Calculated properties

Hg2Zn2SSe3 (R3m) | r²SCAN+rVV10 | mean atomic volume: 24.7 Å^3/atom
Pt4Pd3Au5 (No. 8) | r²SCAN+SOC | formation energy from the elements: -0.04 eV atom⁻¹
Cd2AlAsN4 (No. 31) | GGA-PBEsol (remark: doubtful) | orientationally averaged electronic relative permittivity εr,∞: 6.513 | n∞ (orientational average): 2.552
RbAlO2 (I-42d) | LDA | me*: 0.37 mₑ
Mg6GeO8 (Fm-3m) | evGW0@r²SCAN | computed VBM–CBM gap: 7.44 eV
Rh2GaGe (No. 225), in the unit cell of Co2GaGe | HSE | computed VBM–CBM gap: 0.00 eV
CaCo2Si2 (No. 139), (001) biaxial strain, ε = -1.2% | HSE (remark: without LO-TO splitting) | highest phonon wavenumber at q = 0 (without LO–TO splitting): 422 cm^-1
A15-type V3Ge, under uniaxial strain of -1.5% in the [001] direction | GGA-PBEsol (remark: doubtful) | min. V–1NN distance: 2.309 angstrom
Ta3NbCr8 (P-4m2) | r²SCAN-L | mean atomic volume: 13.7 Å^3/atom
Zr4SiGe (No. 74) | GAM | formation energy from the elements: -0.62 eV atom⁻¹
Ir2CuZn (No. 99), under uniaxial strain of -0.75% in the [100] direction | HSE | mean atomic volume: 13.5 Å^3/atom
Sn3Ge2Si (No. 44) | PET-MAD-S 1.6 (machine-learned potential) | bulk modulus: 52 GPa